Simulation summary

Th-Fe-Al compound ThFe₄Al₈ (I4/mmm, #139), double counting: fixed, kelvin: 600; PBEsol+DMFT at 600 K with a fixed double counting, paramagnetic; paramagnet's gap by DMFT 0.0 eV; mass enhancement by DMFT 2.79; electronic heat capacity coefficient γ by DMFT, per formula unit 136.3 mJ/(mol K²); paramagnet's largest lasting local moment along one axis by DMFT 1.11 μB; largest instantaneous local moment along one axis by DMFT 1.99 μB
Fe-Pd-Au compound FePd₂Au (I4/mmm, #139); r2SCAN+DMFT at 600 K with a fixed double counting, paramagnetic; paramagnet's gap by DMFT 0.0 eV; largest instantaneous local moment along one axis by DMFT 3.04 μB; paramagnet's largest lasting local moment along one axis by DMFT 2.93 μB
cobalt nickel palladium silicide (CoNiPd₆Si₄) (P-62m, #189), double counting: fixed, bands: pbesol, kelvin: 600; PBEsol+DMFT at 600 K with a fixed double counting, paramagnetic; paramagnet's gap by DMFT 0.0 eV; mass enhancement by DMFT 1.30; electronic heat capacity coefficient γ by DMFT, per formula unit 15.0 mJ/(mol K²); paramagnet's largest lasting local moment along one axis by DMFT 0.37 μB; largest instantaneous local moment along one axis by DMFT 1.41 μB
V-Fe-Rh-Ga compound VFeRhGa (F-43m, #216), double counting: fixed, bands: r2scan, kelvin: 600; r2SCAN+DMFT at 600 K with a fixed double counting, paramagnetic; paramagnet's gap by DMFT 0.0 eV; paramagnet's largest lasting local moment along one axis by DMFT 0.97 μB; largest instantaneous local moment along one axis by DMFT 1.90 μB
Mn22GaB6 (F-43m); r2SCAN+DMFT at 600 K with a fixed double counting, paramagnetic; paramagnet's gap by DMFT 0.0 eV; instantaneous local moment by DMFT 3.37 μB; lasting local moment by DMFT 3.08 μB
Sc2TiMnRh2 (P-3m1), double counting: fixed, bands: r2scan, kelvin: 600; r2SCAN+DMFT at 600 K with a fixed double counting, paramagnetic; paramagnet's gap by DMFT 0.0 eV; paramagnet's largest lasting local moment along one axis by DMFT 0.98 μB; largest instantaneous local moment along one axis by DMFT 2.01 μB
Nb3Mo9Mn8C4 (R32), double counting: fixed, bands: r2scan, kelvin: 600; r2SCAN+DMFT at 600 K with a fixed double counting, paramagnetic; paramagnet's gap by DMFT 0.0 eV; lasting local moment by DMFT 1.92 μB; instantaneous local moment by DMFT 2.77 μB
Fe5AlH4 (P-3m1), double counting: fixed, bands: r2scan, kelvin: 600; r2SCAN+DMFT at 600 K with a fixed double counting, paramagnetic; paramagnet's gap by DMFT 0.0 eV; paramagnet's largest lasting local moment along one axis by DMFT 1.23 μB; largest instantaneous local moment along one axis by DMFT 2.08 μB
CoB (Pnma); r2SCAN+DMFT at 600 K with a fixed double counting, paramagnetic; paramagnet's gap by DMFT 0.0 eV; mass enhancement by DMFT 1.28; instantaneous local moment by DMFT 1.38 μB; lasting local moment by DMFT 0.06 μB [observed: band gap 0 eV (a metal, no gap)]
V3Fe4Ga (Im-3m), double counting: fixed, bands: pbesol, kelvin: 600; PBEsol+DMFT at 600 K with a fixed double counting, paramagnetic; paramagnet's gap by DMFT 0.0 eV; mass enhancement by DMFT 1.81; electronic heat capacity coefficient γ by DMFT, per formula unit 56.2 mJ/(mol K²); paramagnet's largest lasting local moment along one axis by DMFT 0.63 μB; largest instantaneous local moment along one axis by DMFT 1.89 μB
CoGa4Al (I4/mcm); r2SCAN+DMFT at 600 K with a fixed double counting, paramagnetic; paramagnet's gap by DMFT 0.0 eV; mass enhancement by DMFT 1.09; electronic heat capacity coefficient γ by DMFT, per formula unit 6.2 mJ/(mol K²); largest instantaneous local moment along one axis by DMFT 1.34 μB; paramagnet's largest lasting local moment along one axis by DMFT 0.08 μB
vanadium cobalt phosphide (VCoP) (Pnma, #62), double counting: fixed, kelvin: 600; PBEsol+DMFT at 600 K with a fixed double counting, paramagnetic; paramagnet's gap by DMFT 0.0 eV; mass enhancement by DMFT 1.60; electronic heat capacity coefficient γ by DMFT, per formula unit 12.9 mJ/(mol K²); paramagnet's largest lasting local moment along one axis by DMFT 0.50 μB; largest instantaneous local moment along one axis by DMFT 1.94 μB